Computed values

KSc(SO₄)₂ (P3̄, No. 147) by an optimally tuned hybrid (PBE-based) → calculated band gap indirectness (E_dir − E_g) from the optimally tuned hybrid 0.06 eV, tuned SR EXX fraction 40.8 %, position variance ⟨r²⟩ − ⟨r⟩² of the tuning Wannier function 3.06 Å²
half-Heusler LiCaP by an optimally tuned hybrid (PBE-based) → calculated band gap indirectness (E_dir − E_g) from the optimally tuned hybrid 0.34 eV, tuned SR EXX fraction 27.4 %, position variance ⟨r²⟩ − ⟨r⟩² of the tuning Wannier function 3.00 Å²
tetragonal BiOI by an optimally tuned hybrid (PBE-based, with a spin-orbit correction) → calculated band gap indirectness (E_dir − E_g) from the optimally tuned hybrid 0.09 eV
LuOI (P4/nmm, No. 129) by an optimally tuned hybrid (PBE-based, with a spin-orbit correction) → calculated band gap indirectness (E_dir − E_g) from the optimally tuned hybrid 0.27 eV
LiYTe2 (Fd-3m) by an optimally tuned hybrid (PBE-based, with a spin-orbit correction) → calculated band gap indirectness (E_dir − E_g) from the optimally tuned hybrid 0.00 eV
ScHS (P6₃/mmc, No. 194) by an optimally tuned hybrid (PBE-based) → calculated band gap indirectness (E_dir − E_g) from the optimally tuned hybrid 0.00 eV, tuned SR EXX fraction 24.1 %, position variance ⟨r²⟩ − ⟨r⟩² of the tuning Wannier function 2.34 Å²
low kalsilite (KAlSiO₄) by an optimally tuned hybrid (PBE-based) → calculated band gap indirectness (E_dir − E_g) from the optimally tuned hybrid 0.09 eV, tuned SR EXX fraction 38.0 %, position variance ⟨r²⟩ − ⟨r⟩² of the tuning Wannier function 1.45 Å²
CsKAu2S4 (P4/mnc) by an optimally tuned hybrid (PBE-based, with a spin-orbit correction) → calculated band gap indirectness (E_dir − E_g) from the optimally tuned hybrid 0.48 eV
K₂CaZrSe₄ (C2/m, No. 12) by an optimally tuned hybrid (PBE-based, with a spin-orbit correction) → calculated band gap indirectness (E_dir − E_g) from the optimally tuned hybrid 0.13 eV
NaBiTi2O6 (R3) by an optimally tuned hybrid (PBE-based, with a spin-orbit correction) → calculated band gap indirectness (E_dir − E_g) from the optimally tuned hybrid 0.08 eV
Al₂SiCN₂ (R3m, No. 160) by an optimally tuned hybrid (PBE-based) → calculated band gap indirectness (E_dir − E_g) from the optimally tuned hybrid 1.41 eV, tuned SR EXX fraction 25.3 %, position variance ⟨r²⟩ − ⟨r⟩² of the tuning Wannier function 1.89 Å²
LaZnNTe (Pna2₁, No. 33) by an optimally tuned hybrid (PBE-based, with a spin-orbit correction) → calculated band gap indirectness (E_dir − E_g) from the optimally tuned hybrid 0.07 eV
PdSi₂Se₅ (Cm, No. 8) by an optimally tuned hybrid (PBE-based, with a spin-orbit correction) → calculated band gap indirectness (E_dir − E_g) from the optimally tuned hybrid 0.68 eV
NaBF₄ (I4̄2m, No. 121) by an optimally tuned hybrid (PBE-based) → calculated band gap indirectness (E_dir − E_g) from the optimally tuned hybrid 0.54 eV, tuned SR EXX fraction 50.1 %, position variance ⟨r²⟩ − ⟨r⟩² of the tuning Wannier function 1.15 Å²
Na₂GeN₂ (Ibam, No. 72) by an optimally tuned hybrid (PBE-based, with a spin-orbit correction) → calculated band gap indirectness (E_dir − E_g) from the optimally tuned hybrid 0.30 eV
chalcopyrite LiAlTe₂ by an optimally tuned hybrid (PBE-based, with a spin-orbit correction) → calculated band gap indirectness (E_dir − E_g) from the optimally tuned hybrid 0.00 eV
Zn₂SnGeN₄ (I4̄2m, No. 121) by an optimally tuned hybrid (PBE-based, with a spin-orbit correction) → calculated band gap indirectness (E_dir − E_g) from the optimally tuned hybrid 0.00 eV
ZrICl (C2/m, No. 12) by an optimally tuned hybrid (PBE-based, with a spin-orbit correction) → calculated band gap indirectness (E_dir − E_g) from the optimally tuned hybrid 0.00 eV
Ca₃AsCl₃ (Pm3̄m, No. 221) by an optimally tuned hybrid (PBE-based, with a spin-orbit correction) → calculated band gap indirectness (E_dir − E_g) from the optimally tuned hybrid 0.00 eV
NaBiO₂ (C2/c, No. 15) by an optimally tuned hybrid (PBE-based, with a spin-orbit correction) → calculated band gap indirectness (E_dir − E_g) from the optimally tuned hybrid 0.00 eV
MgZn₂Se₃ (I4̄m2, No. 119) by an optimally tuned hybrid (PBE-based, with a spin-orbit correction) → calculated band gap indirectness (E_dir − E_g) from the optimally tuned hybrid 0.00 eV
GeSi₂O₆ (I4̄2d, No. 122) by an optimally tuned hybrid (PBE-based, with a spin-orbit correction) → calculated band gap indirectness (E_dir − E_g) from the optimally tuned hybrid 0.00 eV
enargite-type Cu₃PS₄ by an optimally tuned hybrid (PBE-based, with a spin-orbit correction) → calculated band gap indirectness (E_dir − E_g) from the optimally tuned hybrid 0.08 eV
Cs₂UO₄ (I4/mmm, No. 139) by an optimally tuned hybrid (PBE-based, with a spin-orbit correction) → calculated band gap indirectness (E_dir − E_g) from the optimally tuned hybrid 0.44 eV
Ba₄O(IO₆)(OH) (Amm2, No. 38) by an optimally tuned hybrid (PBE-based, with a spin-orbit correction) → calculated band gap indirectness (E_dir − E_g) from the optimally tuned hybrid 0.18 eV
RbK₃S₂ (Pn3̄m, No. 224) by an optimally tuned hybrid (PBE-based, with a spin-orbit correction) → calculated band gap indirectness (E_dir − E_g) from the optimally tuned hybrid 0.00 eV
K₂PtTe₂ (Immm, No. 71) by an optimally tuned hybrid (PBE-based, with a spin-orbit correction) → calculated band gap indirectness (E_dir − E_g) from the optimally tuned hybrid 0.78 eV
CaO₂ (Pa3̄, No. 205) by an optimally tuned hybrid (PBE-based) → calculated band gap indirectness (E_dir − E_g) from the optimally tuned hybrid 0.00 eV, tuned SR EXX fraction 39.3 %, position variance ⟨r²⟩ − ⟨r⟩² of the tuning Wannier function 1.74 Å²
RbInO2 (R-3m) by an optimally tuned hybrid (PBE-based, with a spin-orbit correction) → calculated band gap indirectness (E_dir − E_g) from the optimally tuned hybrid 0.18 eV
Ca₂SiS₄ (Pnma, No. 62) by an optimally tuned hybrid (PBE-based) → calculated band gap indirectness (E_dir − E_g) from the optimally tuned hybrid 0.00 eV, tuned SR EXX fraction 37.2 %, position variance ⟨r²⟩ − ⟨r⟩² of the tuning Wannier function 1.95 Å²
defect chalcopyrite CdAl₂Se₄ by an optimally tuned hybrid (PBE-based, with a spin-orbit correction) → calculated band gap indirectness (E_dir − E_g) from the optimally tuned hybrid 0.00 eV
Li₂SnS₃ (C2/c, No. 15) by an optimally tuned hybrid (PBE-based, with a spin-orbit correction) → calculated band gap indirectness (E_dir − E_g) from the optimally tuned hybrid 0.06 eV